First-principles data

At the transition-state theory on r2SCAN+rVV10 level, the reaction O-H* + Ru(PhEt)(Et-chd) → O-Ru(PhEt)(Et-chd·H)* (Ru(PhEt)(Et-chd) = (1-ethyl-1,4-cyclohexadiene)(ethylbenzene)ruthenium) at a full inhibitor layer of (dimethylamino)trimethylsilane (bound by SiMe3(NMe2) + H* → SiC3H9* + C2H7N; 0.7 per nm²) on methyl-terminated amorphous SiO2 with residual OH (2.8 Si-CH3 and 1.4 OH per nm²), a model of SiOCH (1.45 nm² surface unit cell, gas-phase pressure of 10 Pa) (remark: not checked against measurements; a spectator ligand has slipped on or left its metal; crowded by its periodic images; one patch of a glass that a learned potential made; the product can fall back, so it assumes a further step that takes 1 s; the slab may have a lower form; with estimated vibrations) shows a log10 of the net rate per site in s⁻¹ at 150 °C, ignoring competing reactions of -19.6, a log10 of the net rate per site in s⁻¹ at 250 °C, ignoring competing reactions of -16.6 and a log10 of the net rate per site in s⁻¹ at 350 °C, ignoring competing reactions of -16.2. At the transition-state theory on r2SCAN+rVV10 level, the reaction HfCp(NMe2)3 → Hf(C5H5)(NMe2)2* + NMe2* (HfCp(NMe2)3 = (cyclopentadienyl)tris(dimethylamido)hafnium) at a full inhibitor layer of methanesulfonic acid (bound by MeSO3H → CH3SO3* + ½ H2; 5.7 per nm²) on bare Ru(0001) surface (1.57 nm² surface unit cell, gas-phase pressure of 10 Pa) (remark: not checked against measurements; a structure isn't fully relaxed; an inhibitor lifts off the surface, over an unknown barrier; from a constrained structure, not a true saddle; includes a rearrangement of the surface; the final products' energy is unknown; the inhibitors move aside, over an unknown barrier; with estimated vibrations) shows a log10 of the net rate per site in s⁻¹ at 150 °C, ignoring competing reactions of -53.4, a log10 of the net rate per site in s⁻¹ at 250 °C, ignoring competing reactions of -44.6 and a log10 of the net rate per site in s⁻¹ at 350 °C, ignoring competing reactions of -38.5. According to transition-state theory on optB88-vdW//r2SCAN+rVV10, the reaction Ru(C6H6)(chd·H)* + H2 → Ru(chd·H)(H2)* + C6H6 (with the co-reactant's H-H bond parted) on amorphous Si3N4 with 4.3 NH2 and 4.3 NH per nm², carrying the product of N-H* + Ru(C6H6)(chd) → N-Ru(C6H6)(chd·H)* (1.16 nm² cell, gas at 10 Pa) (remark: not checked against measurements; a lower path may exist; its edge-sharing tetrahedra may be unusually reactive; one patch of a glass that a learned potential made; the precursor's own reaction is doubtful; the slab has a lower form) has a log10 of the net rate per site in s⁻¹ at 150 °C, ignoring competing reactions of -1.5, a log10 of the net rate per site in s⁻¹ at 250 °C, ignoring competing reactions of -0.5, a log10 of the net rate per site in s⁻¹ at 350 °C, ignoring competing reactions of 0.1 and a log10 of the net rate per site in s⁻¹ at 450 °C, ignoring competing reactions of 0.5. According to transition-state theory on optB88-vdW//r2SCAN+rVV10, the reaction Mo(cht)(CO)3 → Mo(cht)(CO)2* + CO (Mo(cht)(CO)3 = tricarbonyl(cycloheptatriene)molybdenum) at a full inhibitor layer of aniline (bound by aniline + OH* → C6H6N* + H2O; 4.5 per nm²) on amorphous Al2O3 surface bearing 7.2 OH groups per nm² (1.11 nm² surface unit cell, gas-phase pressure of 10 Pa) (remark: not checked against measurements; a structure isn't fully relaxed; from a constrained structure, not a true saddle; one patch of a glass that a learned potential made; other bonds change too; the final products' energy is unknown; the slab has a lower form; with estimated vibrations) has a log10 of the net rate per site in s⁻¹ at 150 °C, ignoring competing reactions of -100.1, a log10 of the net rate per site in s⁻¹ at 250 °C, ignoring competing reactions of -81.4 and a log10 of the net rate per site in s⁻¹ at 350 °C, ignoring competing reactions of -68.7.